film of tetragonal HfO$_2$(100) on LiI(110); r2SCAN+rVV10 with HSE06 band edges; valence offset (film less substrate) -1.41 eV; conduction offset (film less substrate) -0.0682 eV
film of BaZrO$_3$(110) on cubic CdSe(110); r2SCAN+rVV10 with HSE06 band edges; valence offset (film less substrate) -1.77 eV; conduction offset (film less substrate) 1.52 eV
film of Ar(100) on ScF$_3$(100); r2SCAN+rVV10 with HSE06 band edges; valence offset (film less substrate) 0.657 eV; conduction offset (film less substrate) 2.28 eV
R-3m RbNdS2(10-14) on Amm2 La4O4Se3(110); r2SCAN+rVV10 with HSE06 band edges (remark: 4f levels left out); valence offset (film less substrate) -0.0603 eV; conduction offset (film less substrate) 0.786 eV
film of CuInS$_2$(110) on KTaO$_3$(110); r2SCAN+rVV10 with HSE06 band edges; valence offset (film less substrate) 2.62 eV; conduction offset (film less substrate) 0.377 eV
film of SrMg$_2$Sb$_2$(0001) on MoSe$_2$(0001), fit 2; r2SCAN+rVV10 with HSE06 band edges; valence offset (film less substrate) 1.17 eV; conduction offset (film less substrate) 1.06 eV
film of ScAl$_3$N$_4$(010) [wurtzite (11-20)] on AlGa$_3$N$_4$(010) [wurtzite (11-20)]; r2SCAN+rVV10 with HSE06 band edges; valence offset (film less substrate) -0.521 eV; conduction offset (film less substrate) 0.786 eV
Fm-3m SrO(100) on P-3m1 Hf2N2S(01-11); r2SCAN+rVV10 with HSE06 band edges; valence offset (film less substrate) -1.16 eV; conduction offset (film less substrate) 1.86 eV
film of PrAlO$_3$(10-14) on Si(110); r2SCAN+rVV10 with HSE06 band edges (remark: 4f levels left out); valence offset (film less substrate) -3.94 eV; conduction offset (film less substrate) 0.388 eV
film of BaSiF$_6$(11-20) on KBr(100); r2SCAN+rVV10 with HSE06 band edges; valence offset (film less substrate) -3.72 eV; conduction offset (film less substrate) 1.08 eV
P-3m1 BaMg2P2(0001) on I4/mmm Ba4Sb2O(001); r2SCAN+rVV10 with HSE06 band edges; valence offset (film less substrate) -0.771 eV; conduction offset (film less substrate) 0.0297 eV
P4/nmm BaHBr(001) on P42/mnm TiO2(100); r2SCAN+rVV10 with HSE06 band edges; valence offset (film less substrate) 1.76 eV; conduction offset (film less substrate) 2.46 eV